[r2SCAN+rVV10] (2×1)-reconstructed Si(100) surface with each dimer atom capped by a single H, band of the twist of CH2 bonded to C and Si (mixed with the rock of CH3 bonded to C; the higher in wavenumber of 2 such; one mode per cell) at the reacting site after the step Si-H* + Si(nPr)(OMe)3 → Si-Si(nPr)(OMe)2* + MeOH, cell area 1.2 nm² (remark: the product may have lower forms): ν̃_harm = 1225 1/cm, harmonic band position after H → D exchange = 1001 1/cm